Simulation summary

compound, space group, system, method, remark, result
tetragonal Nb-Pd-Zn compound NbPd3Zn2, No. 123, "Mo dopant on a Nb site, 1/4 substitution", r2SCAN+SOC, doubtful: it includes the strain energy of another functional's geometry, ΔE_sub 0.78 eV
triclinic Zr6B2CS3, No. 2, -, DFT (r2SCAN), -, length of lattice vector a 3.504 Å; cell parameter along the b axis 7.307 Å; length of lattice vector c 8.110 Å
Zr3Sn, Cmcm, "(001) surface, 10.3 Å film", r2SCAN+SOC, doubtful: it includes the strain energy of another functional's geometry, specific surface energy 1.56 J/m²
tetragonal Mg-Rh-Pt compound Mg5Rh4Pt(1 1 0) surface, No. 123, 4.4-Å-thick slab, PET-MAD-S 1.6 (machine-learned potential), -, specific surface energy 1.61 J/m²
orthorhombic Ti-Cr-Mn-Ir compound Ti6CrMnIr4, No. 38, -, DFT (r2SCAN), -, formation energy -0.77 eV/atom
monoclinic Nb-W-Al compound NbWAl6, No. 12, -, DFT (r2SCAN), -, formation energy -0.32 eV/atom
4H-silver monoiodide, No. 186, "nanosheet, N = 4 layers", optPBE-vdW, doubtful, VBM depth below vacuum 5.85 eV
tetragonal LaLu3O4Bi4S8, No. 107, -, HSE06+D3(BJ), doubtful: it includes the strain energy of another functional's geometry, enthalpy of mixing ΔH_mix from the P4/nmm end members LuOBiS2 and LaOBiS2 7.717 meV atom⁻¹